Formula, Case, Theory, Remark, "Modification-induced vacuum level shift, measured against the potential deep inside the slab [eV]"
rearranged configuration of a-SiO₂ with surface OH after HCl adsorption at 1.4 molecules/nm², surface area of 1.45 nm² per cell, HSE06//r2SCAN+rVV10, "a rebuilt layer, which a real surface needn't reach; one patch of a glass that a learned potential made", 0.67
"Si(110) bearing one H per top Si atom, following adsorption of 3.2 HF per nm²", surface area of 1.25 nm² per cell, HSE06//r2SCAN+rVV10, "a rebuilt layer, which a real surface needn't reach; r2SCAN+rVV10 missed its lab check on level shifts", 0.42